First-principles data

| formula | space group | system | method | cleavage energy [J m-2] |
|---|---|---|---|---|
| monoclinic BiGaTa2Se8 | P2, No. 3 | two-dimensional (2D) nanosheet, 1 layer | PBE+D3(BJ) | 0.4 |
| monoclinic Hf2TiS6 | C2/m, No. 12 | two-dimensional (2D) nanosheet, 2 layers | rev-vdW-DF2 | 0.3 |
| CdI2-type platinum dioxide | - | two-dimensional (2D) nanosheet, 3 layers | r2SCAN+D3(BJ) | 0.5 |
| orthorhombic Hg2SiO4 | Fddd, No. 70 | two-dimensional (2D) nanosheet, 2 layers | MACE-MPA-0+D3(BJ) (machine-learned potential) | 0.7 |
| Pt3Se4S2 | R3 | sheet, 2 layers | optB88-vdW | 0.5 |
| SnBeS2 | Cm | sheet, 3 layers | PET-OMAD-S+D3(BJ) (machine-learned potential) | 0.7 |
| black arsenic | - | two-dimensional (2D) nanosheet, 1 layer | LDA | 0.5 |
| gamma-GaSe | R3m | sheet, 2 layers | PBE+D3(BJ) | 0.3 |
| BN | Fmm2 | sheet, 3 layers | LDA | 0.1 |
| 2H-tantalum disulfide | P63/mmc, No. 194 | two-dimensional (2D) nanosheet, 2 layers | PBE+D3(BJ) | 0.5 |
| trigonal ScAgP2S6 | P-31c, No. 163 | two-dimensional (2D) nanosheet, 2 layers | LDA | 0.2 |
| Sn2SSe3 | Cm | sheet, 3 layers | r2SCAN+D3(BJ) | 0.3 |
| rhombohedral PbTl2GeTe2 | R3m, No. 160 | two-dimensional (2D) nanosheet, 2 layers | LDA | 0.2 |
| trigonal ZrTe2 (zirconium ditelluride) | P-3m1, No. 164 | two-dimensional (2D) nanosheet, 3 layers | LDA | 0.4 |
| rhombohedral WSSe | R3m, No. 160 | two-dimensional (2D) nanosheet, 5 layers | PBEsol+D3(BJ)-ATM | 0.9 |
| monoclinic YCI | C2/m, No. 12 | two-dimensional (2D) nanosheet, 1 layer | PBE+D3(BJ) | 0.3 |
| orthorhombic ZrTiN2Cl2 | Pmm2, No. 25 | two-dimensional (2D) nanosheet, 2 layers | MACE-MPA-0+D3(BJ) (machine-learned potential) | 0.3 |
| rhombohedral PbSiCS | R3m, No. 160 | two-dimensional (2D) nanosheet, 1 layer | PET-MAD-S 1.6+D3(BJ) (machine-learned potential) | 0.3 |
| rhombohedral ScSbSeTe2 | R3m, No. 160 | two-dimensional (2D) nanosheet, 2 layers | r2SCAN+D3(BJ) | 0.4 |
| trigonal HfSTe | P3m1, No. 156 | two-dimensional (2D) nanosheet, 1 layer | PBE+D3(BJ) | 0.4 |
| rhombohedral GeCr2SiTe6 | R3, No. 146 | two-dimensional (2D) nanosheet, 4 layers | PBE+D3(BJ) | 0.5 |
| trigonal ZrSSe | P3m1, No. 156 | two-dimensional (2D) nanosheet, 2 layers | rev-vdW-DF2 | 0.3 |
| PbSeO3 | P21/m | sheet, 2 layers | LDA | 1.1 |
| rhombohedral BiSbSeTe2 | R3m, No. 160 | two-dimensional (2D) nanosheet, 3 layers | MACE-MPA-0+D3(BJ) (machine-learned potential) | 0.5 |
| rhombohedral InGaSeTe | R3m, No. 160 | two-dimensional (2D) nanosheet, 4 layers | LDA | 0.2 |
| BP | P63/mmc | sheet, 2 layers | vdW-DF-C09 | 0.5 |
| orthorhombic PbBr2 (lead bromide) | Pnma, No. 62 | two-dimensional (2D) nanosheet, 2 layers | LDA | 0.1 |
| trigonal Pt2S2SeTe | P3m1, No. 156 | two-dimensional (2D) nanosheet, 2 layers | PBE+D3(BJ) | 0.8 |
| rhombohedral GaS (gallium(II) sulfide) | R-3m, No. 166 | two-dimensional (2D) nanosheet, 2 layers | SevenNet-l3i5+D3(BJ) (machine-learned potential) | 0.3 |
| orthorhombic Sn2SSe | Amm2, No. 38 | two-dimensional (2D) nanosheet, 1 layer | rev-vdW-DF2 | 0.5 |
| hexagonal MoPI | P63mc, No. 186 | two-dimensional (2D) nanosheet, 1 layer | PBE+D3(BJ) | 1.2 |
| rhombohedral GaTe (gallium telluride) | R3m, No. 160 | two-dimensional (2D) nanosheet, 3 layers | LDA | 0.2 |